Computed values

We ran LDA on a (111)-oriented SrTiO₃/CaZrO₃ perovskite superlattice (2 then 2 cation planes, unstressed, s.g. R3, a ≤ b ≤ c in pseudocubic axes) (remark: the same calculation in r2SCAN+rVV10 missed its lab check; the cell is polar, so this may be a frozen ferroelectric's response; omits the quantum motion that keeps real SrTiO3 non-polar) and found that its b-axis soft-mode contribution normalized to the b-axis ionic dielectric constant is 0.19 and its Δε_soft/ε_ion along c is 0.19.